DFT results

PBE gives a (010)-oriented surface of ZrTa3C4 [P2_1/m, No. 11] (8.0 Å thick) a density of states within about 0.2 eV of the Fermi level of 0.378 states/eV per atom. LDA predicts that a (11-20)-oriented surface of ferroelectric LiNbO3 (7.6 Å thick) has a mean distance to the nearest neighbour of 1.871 Å, a distance between the film's outermost nuclei of 7.729 Å and a shortest distance between two atoms of 1.757 Å.